formula  case  theory  remark  result
p-OSG (SiCOH) with 2 CH3 per 3 Si (cell composition Si27C18O45H54)  reaction Si-O + HBr → Si-Br + H-O of one molecule with one Si-O bond, for one 1.64 Å Si–O bond selected for low transition-state energy, attacked Si coordinated by 3 O and 1 C, leaving O by 2 Si, Si–O–Si angle 128°  rev-vdW-DF2 on r2SCAN+rVV10 geometries  the same calculation in r2SCAN+rVV10 missed its lab check on reaction energies; the glass is a bond-switching model  energy of reaction from the separated gas molecule and glass, negative when energetically favored -0.17 eV
NH3* decomposition to NH2* + H* on the Si termination of C49-TiSi2(021) in the a < c < b cell setting  -  r2SCAN+rVV10//rev-vdW-DF2  not checked against measurements  reaction energy at infinite separation of the adsorbed species -1.22 eV
amorphous HfO2 with 6.7 OH per nm²  reaction O-H* + Hf(OtBu)4 → O-Hf(OtBu)3* + tBuOH (Hf(OtBu)4 = tetrakis(tert-butoxo)hafnium) at a full inhibitor layer of aniline (bound by aniline + OH* → C6H6N* + H2O; 4.2 per nm²), 1.19 nm² cell  HSE06-D3(BJ)//r2SCAN+rVV10  not checked against measurements; a surface atom is drawn up, over an unknown barrier; one patch of a glass that a learned potential made  ΔE_rxn (separated reactants → adsorbed products) 1.30 eV
hydroxylated monoclinic ZrO2(-111), with 4.5 bridging OH per nm²  reaction O-H* + MoCl5 → O-MoCl4* + HCl at a full inhibitor layer of aniline (bound by aniline + OH* → C6H6N* + H2O; 2.3 per nm²), 1.33 nm² cell  rev-vdW-DF2//r2SCAN+rVV10  not checked against measurements  ΔE_rxn (separated reactants → adsorbed products) -0.63 eV
bond scission of adsorbed NBN that gives BN* and N* on molybdenum (321)  -  r2SCAN+rVV10//rev-vdW-DF2  not checked against measurements  reaction energy at infinite separation of the adsorbed species -0.20 eV
H-passivated Si(001)-(2×1) with one Sn atom immediately below the reaction site  reaction H* + H* → H2(g) (recombinative desorption) at neighbouring atoms of two dimers in one row (Si-H and Si-H), 2.36 nm² surface cell  ωB97M-V//r2SCAN+rVV10  not checked against measurements  E_rxn to fully separated products 2.73 eV; ΔE_rxn (adsorbed products, before desorption) 2.68 eV; product desorption energy 0.05 eV
reaction CF3C(O)2CHC(CF3)O* → hfac* + O* on Ru(0001)  hfac: hexafluoroacetylacetonate  optB88-vdW//rev-vdW-DF2  not checked against measurements  reaction energy at infinite separation of the adsorbed species -1.18 eV
otherwise adsorbate-free Si(001)-(2×1) capped by one monolayer of Ge  reaction SnH2* → Sn* + H2(g) (elimination from an adsorbed fragment; the group's H leaves with one of its own H atoms) bridging neighbouring atoms of two dimers in one row (Ge and Ge), 2.36 nm² surface cell  RPBE//r2SCAN+rVV10  not checked against measurements; the initial surface has a lower form; the surface rearranged as it relaxed  E_rxn to fully separated products -0.47 eV; ΔE_rxn (adsorbed products, before desorption) -0.45 eV
dissociation of CH3C* into CH3* and C* on Mo/N-terminated β-Mo2N(001)  -  optB88-vdW//rev-vdW-DF2  not checked against measurements  reaction energy at infinite separation of the adsorbed species -0.18 eV
Ge(001) 2×1 surface without co-adsorbates  reaction Br* + H* → HBr(g) (recombinative desorption) at neighbouring atoms of two dimers in one row (Ge-Br and Ge-H), 2.56 nm² surface cell  rev-vdW-DF2//r2SCAN+rVV10  not checked against measurements  E_rxn to fully separated products 1.64 eV
a-Si3N4 with an areal density of 4.3 per nm² for NH2 and 4.3 per nm² for NH  reaction Ru(tmm)(CO)3 → Ru(tmm)(CO)2* + CO (Ru(tmm)(CO)3 = tricarbonyl(trimethylenemethane)ruthenium) at a full inhibitor layer of butylamine (bound by BuNH2 → C4H11N*; 1.7 per nm²), less one molecule per cell,, 1.16 nm² supercell  ωB97M-V//r2SCAN+rVV10  not checked against measurements; its edge-sharing tetrahedra may be unusually reactive; one patch of a glass that a learned potential made; other bonds change too; the slab has a lower form  ΔE_rxn (separated reactants → adsorbed products) -0.27 eV; reaction energy from the separated reactants to the separated products 0.00 eV
TiN(111), with a full layer of O in the places of the next N, and H on one O in three  reaction OH* + aniline → NHPh* + H2O, 0.93 nm² cell  rev-vdW-DF2//r2SCAN+rVV10  not checked against measurements  ΔE_rxn (separated reactants → adsorbed products) 0.61 eV; reaction energy from the separated reactants to the separated products 1.25 eV; by-product desorption energy 0.64 eV
reaction Ni(acac)* → Ni* + acac* on Al/Ni-terminated NiAl(110) precovered with 12.8 Al per nm²  0.94 nm² cell, acac: acetylacetonate  rev-vdW-DF2  this method puts whole depositions too far uphill; an adsorbed state may be short-lived; the surface itself rearranges  reaction energy at infinite separation of the adsorbed species -0.88 eV
dissociation of adsorbed CH2CNCH into CH2CNC* and H* on Al-terminated RuAl(100)  -  r2SCAN+rVV10//rev-vdW-DF2  not checked against measurements  reaction energy at infinite separation of the adsorbed species 0.97 eV
H atom transfer from adsorbed CH2 to the Al-terminated θ-CuAl2(001) surface, leaving CH*  -  RPBE//rev-vdW-DF2  not checked against measurements  reaction energy at infinite separation of the adsorbed species 0.38 eV
reaction SiN(CH3)2* → N(CH3)2* + Si* on Si-terminated hexagonal MoSi2(10-11)  -  RPBE//rev-vdW-DF2  not checked against measurements  reaction energy at infinite separation of the adsorbed species 0.21 eV
CH2NH2* → CHNH2* + H* on Al/Ir-terminated IrAl(110)  -  RPBE//rev-vdW-DF2  not checked against measurements  reaction energy at infinite separation of the adsorbed species -0.36 eV
bare Co(0001) slab  reaction [C4H9S]* + MoO2Cl2 → Cl* + [C4H9S]MoO2Cl* at a full inhibitor layer of butanethiol (bound by BuSH → C4H9S* + ½ H2; 6.1 per nm²), less one molecule per cell,, 1.47 nm² supercell  optB88-vdW//r2SCAN+rVV10  not checked against measurements  ΔE_rxn (separated reactants → adsorbed products) -1.43 eV; reaction energy from the separated reactants to the separated products 1.07 eV
elementary step TiI* + H* → Ti* + HI* on Al3Ti(110) with Al termination  -  RPBE//rev-vdW-DF2  this method puts whole depositions too far uphill  reaction energy at infinite separation of the adsorbed species 2.17 eV
methyl-functionalized amorphous SiO2 (model of SiOCH) with 2.8 Si-CH3/nm² and 1.4 OH/nm²  reaction HexSH → C6H13S* + H* (by S-H scission, opening one of the surface's Si-O bonds; HexSH = hexanethiol), 1.45 nm² supercell  ωB97M-V//r2SCAN+rVV10  not checked against measurements; one patch of a glass that a learned potential made; the slab may have a lower form  ΔE_rxn (separated reactants → adsorbed products) 0.92 eV
surface reaction H2(ads) + Cl(ads) → HCl(ads) + H(ads) on Si-terminated PtSi(011) (b < a < c setting)  -  r2SCAN+rVV10//rev-vdW-DF2  not checked against measurements  reaction energy at infinite separation of the adsorbed species 0.70 eV
reaction Al(dmap)* → Al* + dmap* on Ni(111)  dmap: 1-dimethylamino-2-propoxide  r2SCAN+rVV10//rev-vdW-DF2  this method puts whole depositions too far uphill  reaction energy at infinite separation of the adsorbed species 0.86 eV
amorphous Al2O3 with 7.2×10¹⁴ OH/cm²  reaction MoCl5 → MoCl4* + Cl* at a full inhibitor layer of CF3C2H4SH (bound by CF3C2H4SH + OH* → C3H4SF3* + H2O; 2.7 per nm²), less one molecule per cell,, 1.11 nm² supercell  HSE06-D3(BJ)//r2SCAN+rVV10  not checked against measurements; a product has no bond to the surface, and might desorb; one patch of a glass that a learned potential made; other bonds change too; the slab has a lower form  ΔE_rxn (separated reactants → adsorbed products) -2.59 eV
the reaction Sc(Me-amd)2* → Sc(Me-amd)* + Me-amd* on Al/Sc-terminated Al3Sc(111)  Me-amd: N,N'-dimethylacetamidinate  rev-vdW-DF2  this method puts whole depositions too far uphill  reaction energy at infinite separation of the adsorbed species 0.57 eV